{"compound": "tetragonal Ni9Al3C", "space_group": "No. 123", "system": "(001) in-plane biaxial strain of -1.2%", "method": "DFT-PBE", "εzz (z normal to the (001) plane) [%]": 1.504}